Q: What does HSE06 hybrid DFT give for Al1 Cu2 Ni12 Pt1 (No. 139) (remark: doubtful: it includes the strain energy of another functional's geometry)?
A: The ΔH_mix relative to PtNi6Cu (P4/mmm) and AlNi6Cu (P4/mmm) is -44.01 meV per atom.